Computed values

- rhombohedral Al4C3 (space group R-3m), +0.5% biaxial strain in the (0001) plane: PBEsol static k value 17.6
- Al₃SrBa₂Si₃H₃ (space group R3, no. 146): PBEsol (remark: doubtful) static k value 20.1
- Al3P2As (space group I-4m2): PBEsol static k value 10.9
- MgZnSe2 (space group P3m1): PBEsol static k value 8.8